Calculated properties

When Sn2Ge2SeTe3 (Pm) is calculated with r2SCAN+rVV10, the a-axis lattice constant is 4.705 Å, the b-axis lattice constant is 4.187 Å, the c is 11.78 Å, the calculated density is 6.044 g cm⁻³, the mean NN distance is 2.725 Å and the mean nearest-neighbour distance of Se is 2.515 Å.
We ran DFT-r2SCAN on CaLa2CoBi (P2/m) and found that its a-axis lattice constant is 5.103 Å, its b-axis lattice constant is 5.100 Å and its c is 5.603 Å.
We ran DFT-r2SCAN on Ir$_2$MnV (P4/mmm, no. 123) (remark: doubtful) and found that its a-axis lattice constant is 3.867 Å and its c is 3.633 Å.
When Ir$_8$Nb (I4/mmm, no. 139) is calculated with DFT-r2SCAN, the a-axis lattice constant is 8.214 Å and the c is 3.873 Å.
We ran DFT-r2SCAN on SnAu$_7$Ba$_2$ (P$\bar{4}$m2, no. 115) and found that its a-axis lattice constant is 4.588 Å and its c is 11.80 Å.
When Ag$_7$Au$_4$Sb (C2/m, no. 12) is calculated with DFT-r2SCAN, the a-axis lattice constant is 9.292 Å, the b-axis lattice constant is 4.166 Å and the c is 11.87 Å.
We ran DFT-r2SCAN on the S$_{Br}$ defect (site 1 of 3) in CuRb$_2$Br$_3$ (Pnma, no. 62) (substituted fraction x = 1/24) and found that its a-axis lattice constant is 13.13 Å, its b-axis lattice constant is 4.432 Å, its c is 13.65 Å, its avg. dopant–NN distance is 2.091 Å and its relative change in volume per atom is 0.517 %.
When the Sn$_{Pb}$ defect (site 2 of 4) in Pb$_4$Mg$_3$S$_3$Se$_4$ (R3m, no. 160) (25% Sn-doped) is calculated with DFT-HSE06, the a-axis lattice constant is 4.042 Å, the c is 71.10 Å, the mean dopant–neighbour distance over the 6 closest atoms is 2.974 Å and the relative change in volume per atom is -0.960 %.
When NiRhScY (F$\bar{4}$3m, no. 216) is calculated with DFT-r2SCAN, the a-axis lattice constant is 6.593 Å.
We ran DFT-PBEsol on Ni$_2$PdFe$_2$ (P4/mbm, no. 127) and found that its a-axis lattice constant is 6.740 Å, its c is 2.620 Å, its calculated density is 9.363 g cm⁻³, its mean NN distance is 2.397 Å and its smallest interatomic separation is 2.341 Å.
When the Pd$_{P}$ defect (site 1 of 4) in beta-ZnP$_2$ (substituted fraction x = 1/32) is calculated with DFT-r2SCAN, the a-axis lattice constant is 8.814 Å, the b-axis lattice constant is 7.318 Å, the c is 7.493 Å, the mean dopant–neighbour distance over the 4 closest atoms is 2.394 Å and the relative change in volume per atom is 0.274 %.
When Nb$_2$Ti (I4/mmm, no. 139) is calculated with DFT-r2SCAN, the a-axis lattice constant is 3.309 Å and the c is 9.698 Å.
When Sc6PtSe2 (P-62m) is calculated with DFT-r2SCAN, the a-axis lattice constant is 7.514 Å and the c is 3.718 Å.
We ran DFT-r2SCAN on BaAu2SnSb (I-4m2) and found that its a-axis lattice constant is 4.786 Å and its c is 11.73 Å.
We ran DFT-PBEsol on Sn substituting for Fe in FeAsO4 (Pmn21) (1 in 4) (remark: not the ground state) and found that its a-axis lattice constant is 5.875 Å, its b-axis lattice constant is 4.935 Å, its c is 4.750 Å, its mean dopant–neighbour distance over the 6 closest atoms is 2.090 Å and its relative change in volume per atom is 2.525 %.
We ran DFT-r2SCAN on the Sn$_{As}$ defect (site 1 of 2) in Al$_2$In$_2$PAs$_3$ (Amm2, no. 38) (substituted fraction x = 1/12) and found that its a-axis lattice constant is 4.084 Å, its b-axis lattice constant is 8.347 Å, its c is 11.84 Å, its mean dopant–neighbour distance over the 4 closest atoms is 2.694 Å and its relative change in volume per atom is 1.597 %.
We ran DFT-r2SCAN on Ga$_4$RhIr$_2$Ba (R$\bar{3}$m, no. 166) and found that its a-axis lattice constant is 4.237 Å and its c is 28.87 Å.
When Ga substituting for Hg in Ag2HgGeSe2Te2 (C2) (1 in 4) is calculated with DFT-r2SCAN, the a-axis lattice constant is 13.76 Å, the b-axis lattice constant is 6.131 Å, the c is 6.098 Å, the mean dopant–neighbour distance over the 4 closest atoms is 2.599 Å and the relative change in volume per atom is -0.273 %.
Experiment gives MgTe (F-43m) a = 6.42 Å (zincblende). Experiment gives MgTe (β, wurtzite, P63mc) a density of 3.81 g/cm³. When MgTe (F$\bar{4}$3m, no. 216) is calculated with DFT-r2SCAN, the a-axis lattice constant is 6.460 Å, the calculated density is 3.742 g cm⁻³, the mean NN distance is 2.797 Å and the mean interatomic distance between magnesium and its 4 nearest neighbouring atoms is 2.797 Å.
Measurements on TaB2 (P6/mmm) find a = 3.088, c = 3.226 Å (hexagonal). When hexagonal TaB$_2$ is calculated with DFT-r2SCAN, the a-axis lattice constant is 3.091 Å and the c is 3.304 Å.
We ran DFT-r2SCAN on the In$_{Sn}$ defect in Sn$_3$Co$_2$RuSc$_3$ (P$\bar{6}$2m, no. 189) (substituted fraction x = 1/9) and found that its a-axis lattice constant is 7.457 Å, its c is 3.403 Å, its mean dopant–neighbour distance over the 12 closest atoms is 3.008 Å and its relative change in volume per atom is 0.745 %.
When Au substituting for Ni in Ti3Ni4Ge2Si2 (C2/m) (1 in 12) is calculated with DFT-r2SCAN, the a-axis lattice constant is 7.407 Å, the b-axis lattice constant is 12.37 Å, the c is 3.752 Å, the mean dopant–neighbour distance over the 10 closest atoms is 2.626 Å and the relative change in volume per atom is 2.188 %.
We ran DFT-r2SCAN on the Sb$_{Te}$ defect in Ba$_2$OTe (P4/nmm, no. 129) (12.5% Sb-doped) and found that its a-axis lattice constant is 5.088 Å, its c is 10.01 Å, its mean dopant–neighbour distance over the 14 closest atoms is 3.886 Å and its relative change in volume per atom is 0.232 %.
We ran r2SCAN+D3(BJ) on the Se$_{Br}$ defect in NbOCl$_2$Br (C2, no. 5) (substituted fraction x = 1/6) and found that its a-axis lattice constant is 12.72 Å, its b-axis lattice constant is 3.889 Å, its c is 11.02 Å, its avg. dopant–NN distance is 2.462 Å and its relative change in volume per atom is 0.159 %.